DFT results

CdTe (F4̄3m), pure-edge Lomer dislocation with b = a/2⟨110⟩, Burgers vector 1/2⟨110⟩, line along ⟨110⟩, glide plane (001), lowest core structure found, dipole array with cores 23 Å apart | r²SCAN (remark: not checked against measurements; the cell has little or no gap, so it may not be converged; depends a little on where the elastic correction puts the line; the crystal between the cell's cores is strongly sheared) | core energy (core radius b, mean of the Cd and Te cores): 0.288 eV/Å